First-principles data

compound	space group	case	theory	result
CuTaGe	Pnma	-	DFT (PBEsol)	density of electronic states g(E) within roughly 0.4 eV on either side of the Fermi level 0.244 states/eV per atom
Rh5Ge2Si(100) surface	Pbam	t_film = 8.1 Å	DFT (PBEsol)	surface formation energy 1.90 J/m²
Mn4CaGe6(001) surface	I-42m	t_film = 8.7 Å	DFT (PBEsol)	E_vac − EF 4.97 eV
InRuZrSc(110) surface	P4mm	t_film = 6.8 Å	r2SCAN meta-GGA	surface formation energy 1.60 J/m²